crystal	space group	system	theory	remark	result
B1 InN(110) surface	-	6.6 Å film	DFT-LDA	-	electronic density of states near the Fermi level (within about 0.2 eV) 0.189 states/eV per atom
ThAg2	P6/mmm	(11-20) surface, 4.8 Å film	GGA-PBEsol	-	electronic density of states near the Fermi level (within about 0.2 eV) 1.170 states/eV per atom
Li2CuGe	F-43m, No. 216	-	GGA-PBE	-	electronic density of states near the Fermi level (within about 0.2 eV) 0.266 states/eV per atom; Fermi velocity averaged over the Fermi surface 9.172 10⁵ m/s
Mo2As2O(0001) surface	R-3m, No. 166	12.6 Å film	r²SCAN	-	electronic density of states near the Fermi level (within about 0.2 eV) 0.838 states/eV per atom
CuSe	P4/nmm	sheet, 2 layers	DFT-LDA	-	electronic density of states near the Fermi level (within about 0.2 eV) 0.741 states/eV per atom
TaMo(100) surface	Cmmm, No. 65	11.2 Å film	r²SCAN	-	electronic density of states near the Fermi level (within about 0.2 eV) 1.078 states/eV per atom
WTiC2(11-20) surface	P-6m2, No. 187	7.2 Å film	RPBE	doubtful: the k-mesh, or the interpolation on it, may be too coarse	electronic density of states near the Fermi level (within about 0.2 eV) 0.524 states/eV per atom
CoPdNi(11-20) surface	P3m1, No. 156	7.8 Å film	GGA-PBE	-	electronic density of states near the Fermi level (within about 0.2 eV) 1.195 states/eV per atom; DOS spin polarization near E_F -73.06 %; largest on-site spin moment 1.984 Bohr magnetons
hcp Fe(10-10) surface	-	4.3 Å film	GGA-PBE	doubtful	electronic density of states near the Fermi level (within about 0.2 eV) 2.161 states/eV per atom
CuCrSe2	R3m	(11-20) surface, 3.7 Å film	r²SCAN	-	electronic density of states near the Fermi level (within about 0.2 eV) 0.417 states/eV per atom; DOS spin polarization near E_F 100 %; largest on-site spin moment 3.295 Bohr magnetons
Ti2NbN3(001) surface	I4/mmm, No. 139	12.8 Å film	GGA-PBEsol	-	electronic density of states near the Fermi level (within about 0.2 eV) 0.505 states/eV per atom
WMoN	I41md	(110) surface, 6.0 Å film	GGA-PBE	-	electronic density of states near the Fermi level (within about 0.2 eV) 0.814 states/eV per atom
SnGe2	P3m1, No. 156	-	WC	-	electronic density of states near the Fermi level (within about 0.2 eV) 0.056 states/eV per atom
ordered Ba0.75Sr0.25(110) surface	Fm-3m, No. 225	3.4 Å film	GGA-PBE	doubtful	electronic density of states near the Fermi level (within about 0.2 eV) 2.092 states/eV per atom
CaCO(100) surface	I4mm, No. 107	5.4 Å film	GGA-PBEsol	-	electronic density of states near the Fermi level (within about 0.2 eV) 0.678 states/eV per atom
TaNb3	Fm-3m	(110) surface, 11.7 Å film	DFT-LDA	-	electronic density of states near the Fermi level (within about 0.2 eV) 1.444 states/eV per atom
TiMo	Cmmm, No. 65	-	WC	-	electronic density of states near the Fermi level (within about 0.2 eV) 1.069 states/eV per atom; Fermi velocity averaged over the Fermi surface 4.970 10⁵ m/s
RuCoSi2	P2_1, No. 4	-	GGA-PBEsol	-	electronic density of states near the Fermi level (within about 0.2 eV) 0.566 states/eV per atom; DOS spin polarization near E_F -13.15 %; largest on-site spin moment 0.593 Bohr magnetons
Au	Fm-3m	(311) surface, 11.1 Å film	PBE+D3(BJ)	-	electronic density of states near the Fermi level (within about 0.2 eV) 0.318 states/eV per atom
CoNiSi2(010) surface	Pmc2_1, No. 26	17.2 Å film	rev-vdW-DF2	-	electronic density of states near the Fermi level (within about 0.2 eV) 0.416 states/eV per atom
SbGaSe2Te	Cm, No. 8	sheet, 1 layer	r²SCAN+D3(BJ)	-	electronic density of states near the Fermi level (within about 0.2 eV) 0.088 states/eV per atom
GeSiCSn(11-20) surface	P3m1, No. 156	5.6 Å film	GGA-PBE	-	electronic density of states near the Fermi level (within about 0.2 eV) 0.349 states/eV per atom
rock-salt TaC(110) surface	Fm-3m, No. 225	9.5 Å film	GGA-PBEsol	-	electronic density of states near the Fermi level (within about 0.2 eV) 0.381 states/eV per atom
TaW	-	(010) film, about 12 Å thick ({110} on the underlying cubic axes), with Mo for the outermost Ta	DFT-LDA	-	electronic density of states near the Fermi level (within about 0.2 eV) 0.693 states/eV per atom